Simulation summary

* (CH3)2NNH2* → N(CH3)2* + NH2* on (CH3)3CN/Mo(110) ((CH3)3CN precoverage = 2.9 nm⁻²), lateral cell area: 1.75 nm²: harmonic transition-state theory on optB88-vdW//rev-vdW-DF2 (remark: the same calculation in rev-vdW-DF2 missed its lab check on clean surfaces' barriers; any barrier to entering the layer is left out; may be too fast, as any rise to the separated fragments isn't counted) log10 of the reactive sticking coefficient at 300 °C, neglecting site blocking by the layer -2.7
* reaction Ru(Me-amd)2(CO)2* → Ru(Me-amd)(CO)2* + Me-amd* on Ru(10-15) precovered with 10.6 B per nm², 1.69 nm² cell, Me-amd: N,N'-dimethylacetamidinate: harmonic transition-state theory on r2SCAN+rVV10//rev-vdW-DF2 (remark: the same calculation in rev-vdW-DF2 missed its lab check on clean surfaces' barriers; the surface itself rearranges; the search may have missed a lower arrangement of the layer; only an estimate, as no saddle converged; may be too fast, as any rise to the separated fragments isn't counted) log10 of the reactive uptake coefficient per gas-surface collision at T = 300 °C 0.0
* the reaction Ir(CH2CHCH2)(CO)3* → Ir(CH2CHCH2)(CO)2* + CO* on Ir(111) precovered with 7.4 O per nm², 1.61 nm² cell: harmonic transition-state theory on optB88-vdW//rev-vdW-DF2 (remark: the same calculation in rev-vdW-DF2 missed its lab check on clean surfaces' barriers; may be too fast, as any rise to the separated fragments isn't counted) log10 of the reactive sticking coefficient at 300 °C, neglecting site blocking by the layer 0.0
* the reaction Si2Cl6* → 2 SiCl3* on Si-terminated Mo3Si(110) precovered with 3.0 N(CH3)2 per nm², 1.35 nm² cell: harmonic transition-state theory on RPBE//rev-vdW-DF2 (remark: the layer rearranges into a higher form than its reference, and a lower one may exist; no saddle was found on the path; may be too fast, as any rise to the separated fragments isn't counted) log10 of the reactive sticking coefficient at 300 °C, neglecting site blocking by the layer -35.7
* conversion of surface-bound Rh(N,N′-dimethylacetamidinato)(CO)2 into Rh(CH3NC(CH3)NCH2)(CO)2* and an adsorbed H atom on a (111) rhodium surface with a coadsorbed CO layer of 7.6 per nm², 1.57 nm² cell, Me-amd: N,N'-dimethylacetamidinate: harmonic transition-state theory on RPBE//rev-vdW-DF2 (remark: any barrier to entering the layer is left out; may be too fast, as any rise to the separated fragments isn't counted) log10 of the reactive sticking coefficient at 300 °C, neglecting site blocking by the layer -22.9